Computed values

Task: estimate the DFT (r2SCAN) result for ordered Cs0.5Rb0.5N3 [#125].
Answer: G 8 GPa and Young's modulus of elasticity 22 GPa

Task: estimate the DFT (r2SCAN) result for GdCo2B6 [#71].
Answer: G 154.4 GPa

Q: What does DFT (r2SCAN) give for Ca2AcSbO6 [#7]?
A: The G is 63.8 GPa and the Young's modulus of elasticity is 165 GPa.

Q: What does DFT (r2SCAN) give for LuRhC2 [Amm2]?
A: The G is 74.6 GPa and the Young's modulus of elasticity is 195 GPa.

Task: estimate the DFT (r2SCAN) result for Yb2ScTaO6 [#14].
Answer: G 89 GPa and Young's modulus of elasticity 228 GPa

Task: estimate the DFT (r2SCAN) result for LiIrGa [#194].
Answer: G 75 GPa and Young's modulus of elasticity 194 GPa

Task: estimate the DFT (r2SCAN) result for beryllium telluride [#186].
Answer: G 43 GPa and Young's modulus of elasticity 103 GPa

Task: estimate the r²SCAN+rVV10 result for CsAuO [#139].
Answer: G 11.3 GPa and Young's modulus of elasticity 30 GPa